Simulation summary

crystal	symmetry	system	functional	remark	electron work function [eV]
Mg<sub>3</sub>Ir<sub>2</sub>PdIn<sub>3</sub>	-	(10-10)-oriented film, ~13 Å thick, indexed on the ordered crystal's axes, outermost In replaced by Hg	DFT (PBEsol)	-	4.2
(100)-oriented Sc<sub>4</sub>RuCo surface	I422	12.5 Å slab	DFT (PBEsol)	-	2.6
(11-20)-oriented PtNiF<sub>2</sub> surface	R-3m	8.4 Å slab	r2SCAN meta-GGA	-	4.5
(10-10)-oriented Cu<sub>5</sub>In surface	P-62m	4.0 Å slab	DFT (PBEsol)	-	4.4
Ta2Ni3	P4/nmm	(100) surface, 7.8 Å film	BLYP	-	3.4
(100)-oriented TaAu<sub>5</sub> surface	C2/m	6.0 Å slab	HSE06 hybrid DFT	-	4.3
(100)-oriented CaGa<sub>4</sub> surface	I4/mmm	6.5 Å slab	BEEF-vdW	-	4.3
(110)-oriented MgPtIn surface	F-43m	6.7 Å slab	r2SCAN meta-GGA	-	3.9
SrRh<sub>2</sub>Zn	-	(11-20)-oriented film, ~11 Å thick, indexed on the ordered crystal's axes	HSE06 hybrid DFT	-	3.7
Pb5Se2Te3	I4/mmm	(100) surface, 6.7 Å film	HSE06 hybrid DFT	doubtful	4.3
YGa3Al2	P-3m1	(10-10) surface, 3.9 Å film	r2SCAN meta-GGA	-	4.4
(010)-oriented BaPdIn surface	C2/m	7.1 Å slab	DFT (PBEsol)	-	3.0